First-principles data

Formula, Case, Functional, Remark, ¹⁷O isotropic hfcc [MHz], ¹⁷O hyperfine coupling Axx (smallest-magnitude principal value) [MHz], ¹⁷O HFC tensor principal value of intermediate magnitude [MHz], Principal value of A(¹⁷O) with the largest magnitude [MHz]
low-density amorphous structure of InGaZnO₄ at 4.75 grams per cubic centimetre, "O atom (neighbours Ga at 1.94 Å (which has 4 O), In at 2.10 Å (4 O), In at 2.11 Å (5 O); 3.02 Å from the defect) at an O vacancy (charge +1; the missing O was bonded to 3 In; nearest metals In at 1.8 Å, In at 2.0 Å, In at 2.2 Å, Zn at 3.2 Å and Zn at 3.4 Å)", r²SCAN, not checked against measurements; a learned potential made the glass; this form is never the stable one in HSE06, -65.9, -53.6, -54.1, -89.8